Relaxed structures from a DFT study of CHCC adsorbed on Hf/N-terminated HfN(100)

They can include metastable forms and reference structures, such as a clean host or a free molecule. Learned potentials proposed many of the starting structures, and made any amorphous part.

A slab (C3HHf40N40), relaxed in rev-vdW-DF2 with the first 40 atoms held:
84
Lattice="10.1277 0 0 0 10.1277 0 0 0 22.5" pbc="T T F"
N 0.01 0 6
Hf 5.074 0 6
N 3.048 1.013 6
Hf 8.112 1.013 6
Hf 1.023 2.026 6
N 6.087 2.026 6
Hf 4.061 3.038 6
N 9.125 3.038 6
N 2.035 4.051 6
Hf 7.099 4.051 6
Hf 0.01 5.064 6
N 5.074 5.064 6
Hf 3.048 6.077 6
N 8.112 6.077 6
N 1.023 7.089 6
Hf 6.087 7.089 6
N 4.061 8.102 6
Hf 9.125 8.102 6
Hf 2.035 9.115 6
N 7.099 9.115 6
Hf 0.01 0 8.265
N 5.074 0 8.265
Hf 3.048 1.013 8.265
N 8.112 1.013 8.265
N 1.023 2.026 8.265
Hf 6.087 2.026 8.265
N 4.061 3.038 8.265
Hf 9.125 3.038 8.265
Hf 2.035 4.051 8.265
N 7.099 4.051 8.265
N 0.01 5.064 8.265
Hf 5.074 5.064 8.265
N 3.048 6.077 8.265
Hf 8.112 6.077 8.265
Hf 1.023 7.089 8.265
N 6.087 7.089 8.265
Hf 4.061 8.102 8.265
N 9.125 8.102 8.265
N 2.035 9.115 8.265
Hf 7.099 9.115 8.265
Hf 5.046 0.018 10.535
Hf 8.133 0.993 10.521
Hf 1.042 2.013 10.495
Hf 4.022 3.018 10.525
Hf 7.093 4.06 10.519
Hf 0.032 5.053 10.519
Hf 3.045 6.056 10.52
N 8.135 6.074 10.544
Hf 6.104 7.098 10.527
Hf 9.136 8.116 10.532
Hf 2.029 9.155 10.524
N 0.012 0 10.605
N 3.045 1.013 10.648
N 6.09 2.028 10.575
N 9.122 3.038 10.563
N 2.037 4.047 10.603
N 5.066 5.06 10.554
N 1.026 7.093 10.573
N 4.061 8.1 10.578
N 7.091 9.124 10.563
N 0.949 2.095 12.607
Hf 6.088 2.026 12.71
N 4.145 3.066 12.715
Hf 9.114 3.051 12.698
Hf 5.107 5.083 12.696
Hf 8.106 6.08 12.694
Hf 1.026 7.07 12.713
Hf 4.076 8.105 12.712
N 2.074 9.029 12.719
Hf 7.113 9.101 12.715
N 8.119 1.011 12.836
N 7.099 4.044 12.85
N 0.023 5.053 12.845
N 3.053 6.063 12.833
N 5.038 0.021 12.857
Hf 2.05 4.006 12.921
N 6.091 7.1 12.869
N 9.145 8.111 12.854
Hf 0.037 10.125 12.944
Hf 2.931 1.056 13.062
C 1.143 0.53 14.789
C 2.499 2.724 14.835
C 1.797 1.58 15.123
H 3.403 2.961 15.417

A slab (C3HHf40N40), relaxed in rev-vdW-DF2 with the first 40 atoms held:
84
Lattice="10.1277 0 0 0 10.1277 0 0 0 22.5" pbc="T T F"
N 0.01 0 6
Hf 5.074 0 6
N 3.048 1.013 6
Hf 8.112 1.013 6
Hf 1.023 2.026 6
N 6.087 2.026 6
Hf 4.061 3.038 6
N 9.125 3.038 6
N 2.035 4.051 6
Hf 7.099 4.051 6
Hf 0.01 5.064 6
N 5.074 5.064 6
Hf 3.048 6.077 6
N 8.112 6.077 6
N 1.023 7.089 6
Hf 6.087 7.089 6
N 4.061 8.102 6
Hf 9.125 8.102 6
Hf 2.035 9.115 6
N 7.099 9.115 6
Hf 0.01 0 8.265
N 5.074 0 8.265
Hf 3.048 1.013 8.265
N 8.112 1.013 8.265
N 1.023 2.026 8.265
Hf 6.087 2.026 8.265
N 4.061 3.038 8.265
Hf 9.125 3.038 8.265
Hf 2.035 4.051 8.265
N 7.099 4.051 8.265
N 0.01 5.064 8.265
Hf 5.074 5.064 8.265
N 3.048 6.077 8.265
Hf 8.112 6.077 8.265
Hf 1.023 7.089 8.265
N 6.087 7.089 8.265
Hf 4.061 8.102 8.265
N 9.125 8.102 8.265
N 2.035 9.115 8.265
Hf 7.099 9.115 8.265
Hf 5.067 0.001 10.528
Hf 8.109 1.006 10.528
Hf 1.026 2.032 10.528
Hf 4.065 3.036 10.527
Hf 7.114 4.074 10.516
Hf 10.121 5.106 10.519
Hf 3.018 6.093 10.518
Hf 6.114 7.073 10.516
Hf 9.138 8.059 10.52
Hf 2.019 9.091 10.519
N 3.039 1.003 10.554
N 6.095 2.034 10.556
N 9.126 3.047 10.58
N 2.027 4.061 10.578
N 5.067 5.067 10.572
N 8.112 6.075 10.582
N 1.02 7.091 10.575
N 4.066 8.098 10.572
N 7.106 9.105 10.578
N 0.007 10.118 10.58
Hf 0.015 0.006 12.724
Hf 3.054 1.025 12.706
Hf 6.078 2.013 12.706
Hf 9.12 3.03 12.722
Hf 2.039 4.048 12.722
N 0.019 5.042 12.741
Hf 5.072 5.053 12.709
Hf 4.061 8.112 12.707
N 9.122 8.126 12.741
Hf 7.093 9.119 12.72
N 7.085 4.042 12.795
N 3.061 6.081 12.802
N 6.067 7.087 12.794
N 2.045 9.117 12.805
N 8.112 1.007 12.854
N 1.02 2.03 12.854
N 4.063 3.045 12.862
N 5.069 10.119 12.863
Hf 8.111 6.074 13.061
Hf 1.019 7.09 13.053
C 8.418 6.179 15.134
C 0.787 7.005 15.212
C 9.627 6.579 15.297
H 1.375 7.197 16.114

A slab (C3HHf40N40), relaxed in rev-vdW-DF2 with the first 40 atoms held:
84
Lattice="10.1277 0 0 0 10.1277 0 0 0 22.5" pbc="T T F"
N 0.01 0 6
Hf 5.074 0 6
N 3.048 1.013 6
Hf 8.112 1.013 6
Hf 1.023 2.026 6
N 6.087 2.026 6
Hf 4.061 3.038 6
N 9.125 3.038 6
N 2.035 4.051 6
Hf 7.099 4.051 6
Hf 0.01 5.064 6
N 5.074 5.064 6
Hf 3.048 6.077 6
N 8.112 6.077 6
N 1.023 7.089 6
Hf 6.087 7.089 6
N 4.061 8.102 6
Hf 9.125 8.102 6
Hf 2.035 9.115 6
N 7.099 9.115 6
Hf 0.01 0 8.265
N 5.074 0 8.265
Hf 3.048 1.013 8.265
N 8.112 1.013 8.265
N 1.023 2.026 8.265
Hf 6.087 2.026 8.265
N 4.061 3.038 8.265
Hf 9.125 3.038 8.265
Hf 2.035 4.051 8.265
N 7.099 4.051 8.265
N 0.01 5.064 8.265
Hf 5.074 5.064 8.265
N 3.048 6.077 8.265
Hf 8.112 6.077 8.265
Hf 1.023 7.089 8.265
N 6.087 7.089 8.265
Hf 4.061 8.102 8.265
N 9.125 8.102 8.265
N 2.035 9.115 8.265
Hf 7.099 9.115 8.265
Hf 5.061 0.043 10.519
Hf 8.085 1.029 10.516
Hf 1.053 2.009 10.518
Hf 4.077 2.996 10.519
Hf 7.085 4.028 10.516
Hf 0.006 5.067 10.528
Hf 3.045 6.071 10.528
Hf 6.09 7.096 10.528
Hf 9.131 8.101 10.528
Hf 2.052 9.139 10.519
N 0.005 0.004 10.573
N 3.05 1.012 10.575
N 6.087 2.027 10.583
N 9.132 3.035 10.573
N 2.044 4.042 10.578
N 5.072 5.056 10.58
N 8.104 6.067 10.556
N 1.032 7.1 10.555
N 4.064 8.112 10.58
N 7.093 9.124 10.578
Hf 9.127 3.049 12.709
N 4.053 3.06 12.741
Hf 2.033 4.054 12.722
Hf 5.079 5.072 12.722
Hf 8.12 6.089 12.707
Hf 1.017 7.077 12.707
Hf 4.057 8.097 12.724
Hf 7.106 9.111 12.72
Hf 0.01 10.118 12.708
N 5.077 10.104 12.741
N 8.133 1.014 12.793
N 1.01 2.022 12.802
N 7.114 4.059 12.795
N 2.026 9.113 12.805
N 0.008 5.056 12.862
N 3.051 6.072 12.854
N 6.086 7.095 12.854
N 9.13 8.111 12.863
Hf 3.051 1.012 13.053
Hf 6.089 2.027 13.06
C 5.785 1.92 15.135
C 3.287 1.095 15.211
C 4.575 1.521 15.297
H 2.699 0.9 16.113

A slab (C3HHf40N40), relaxed in rev-vdW-DF2 with the first 40 atoms held:
84
Lattice="10.1277 0 0 0 10.1277 0 0 0 22.5" pbc="T T F"
N 0.01 0 6
Hf 5.074 0 6
N 3.048 1.013 6
Hf 8.112 1.013 6
Hf 1.023 2.026 6
N 6.087 2.026 6
Hf 4.061 3.038 6
N 9.125 3.038 6
N 2.035 4.051 6
Hf 7.099 4.051 6
Hf 0.01 5.064 6
N 5.074 5.064 6
Hf 3.048 6.077 6
N 8.112 6.077 6
N 1.023 7.089 6
Hf 6.087 7.089 6
N 4.061 8.102 6
Hf 9.125 8.102 6
Hf 2.035 9.115 6
N 7.099 9.115 6
Hf 0.01 0 8.265
N 5.074 0 8.265
Hf 3.048 1.013 8.265
N 8.112 1.013 8.265
N 1.023 2.026 8.265
Hf 6.087 2.026 8.265
N 4.061 3.038 8.265
Hf 9.125 3.038 8.265
Hf 2.035 4.051 8.265
N 7.099 4.051 8.265
N 0.01 5.064 8.265
Hf 5.074 5.064 8.265
N 3.048 6.077 8.265
Hf 8.112 6.077 8.265
Hf 1.023 7.089 8.265
N 6.087 7.089 8.265
Hf 4.061 8.102 8.265
N 9.125 8.102 8.265
N 2.035 9.115 8.265
Hf 7.099 9.115 8.265
Hf 8.116 1.007 10.535
Hf 1.027 1.994 10.502
Hf 4.061 3.016 10.525
Hf 7.098 4.051 10.548
Hf 0.007 5.083 10.522
Hf 3.048 6.101 10.506
Hf 6.087 7.093 10.536
Hf 9.152 8.115 10.539
Hf 2.034 9.119 10.456
Hf 5.045 10.12 10.539
N 0.004 0.005 10.619
N 3.043 1.016 10.617
N 6.079 2.011 10.57
N 9.139 3.036 10.564
N 2.035 4.05 10.574
N 5.06 5.065 10.565
N 8.121 6.091 10.569
N 1.029 7.086 10.604
N 4.066 8.098 10.608
N 7.099 9.116 10.592
N 2.041 9.1 12.495
Hf 6.069 2.032 12.722
N 0.993 2.103 12.705
Hf 9.103 3.037 12.704
Hf 2.033 4.048 12.702
Hf 5.096 5.064 12.705
N 3.076 6.001 12.74
Hf 8.13 6.068 12.721
Hf 7.102 9.114 12.739
N 4.041 3.021 12.844
N 0.026 5.08 12.844
N 8.124 1.01 12.858
N 7.099 4.051 12.882
Hf 1.099 7.135 12.908
N 6.077 7.095 12.857
Hf 3.982 8.088 12.912
N 9.152 8.118 12.864
N 5.047 10.115 12.865
Hf 0.092 0.023 12.963
Hf 2.965 0.971 12.957
C 1.604 0.263 14.747
C 2.441 7.901 14.776
C 2.007 9.19 15
H 2.663 7.22 15.611

A slab (C3HHf40N40), relaxed in rev-vdW-DF2 with the first 40 atoms held:
84
Lattice="10.1277 0 0 0 10.1277 0 0 0 22.5" pbc="T T F"
N 0.01 0 6
Hf 5.074 0 6
N 3.048 1.013 6
Hf 8.112 1.013 6
Hf 1.023 2.026 6
N 6.087 2.026 6
Hf 4.061 3.038 6
N 9.125 3.038 6
N 2.035 4.051 6
Hf 7.099 4.051 6
Hf 0.01 5.064 6
N 5.074 5.064 6
Hf 3.048 6.077 6
N 8.112 6.077 6
N 1.023 7.089 6
Hf 6.087 7.089 6
N 4.061 8.102 6
Hf 9.125 8.102 6
Hf 2.035 9.115 6
N 7.099 9.115 6
Hf 0.01 0 8.265
N 5.074 0 8.265
Hf 3.048 1.013 8.265
N 8.112 1.013 8.265
N 1.023 2.026 8.265
Hf 6.087 2.026 8.265
N 4.061 3.038 8.265
Hf 9.125 3.038 8.265
Hf 2.035 4.051 8.265
N 7.099 4.051 8.265
N 0.01 5.064 8.265
Hf 5.074 5.064 8.265
N 3.048 6.077 8.265
Hf 8.112 6.077 8.265
Hf 1.023 7.089 8.265
N 6.087 7.089 8.265
Hf 4.061 8.102 8.265
N 9.125 8.102 8.265
N 2.035 9.115 8.265
Hf 7.099 9.115 8.265
Hf 5.09 0.03 10.518
Hf 8.088 1.029 10.519
Hf 1.029 2.022 10.528
Hf 4.103 3.055 10.519
Hf 7.056 4.038 10.52
Hf 0.003 5.067 10.528
Hf 3.071 6.062 10.516
Hf 6.07 7.062 10.517
Hf 9.126 8.109 10.528
Hf 2.033 9.111 10.528
N 0 0.009 10.554
N 3.058 1.021 10.578
N 6.088 2.028 10.575
N 9.115 3.042 10.58
N 2.044 4.05 10.58
N 5.072 5.064 10.582
N 8.102 6.07 10.578
N 1.032 7.081 10.556
N 4.065 8.11 10.572
N 7.095 9.11 10.572
Hf 3.045 1.009 12.722
N 4.038 3.03 12.74
Hf 9.13 3.034 12.724
Hf 2.028 4.056 12.722
N 7.123 4.054 12.742
Hf 8.116 6.083 12.72
Hf 1.01 7.098 12.706
Hf 4.05 8.104 12.709
Hf 7.109 9.115 12.707
Hf 0.021 10.122 12.706
N 8.114 1.004 12.806
N 3.039 6.092 12.795
N 6.085 7.109 12.794
N 5.078 10.115 12.802
N 1.028 2.029 12.854
N 0.004 5.064 12.854
N 9.116 8.107 12.863
N 2.042 9.113 12.862
Hf 6.086 2.029 13.053
Hf 5.071 5.066 13.061
C 5.173 4.756 15.134
C 5.994 2.258 15.212
C 5.57 3.547 15.297
H 6.179 1.667 16.115
